DFT results

Crystal	Symmetry	Functional	Bulk modulus K [GPa]
MgGaAlSe$_{2}$Te$_{2}$	No. 5	PET-MAD-S 1.6 (machine-learned potential)	34
HfTi$_{2}$V$_{6}$Mn$_{3}$	No. 71	GGA-PBEsol	191
TaNb$_{2}$N$_{5}$	No. 36	PET-OMat-S (machine-learned potential)	214
TlSnGaF$_{6}$	No. 143	GGA-PBEsol	17
Al5P3As2	R3m	PET-OMat-S (machine-learned potential)	75
SrSnSSe	Pmm2	DFT-LDA	48
triclinic H₂AlCl₅	P1	rVV10	8
Hf$_{3}$SeS$_{2}$	No. 63	SOGGA11	144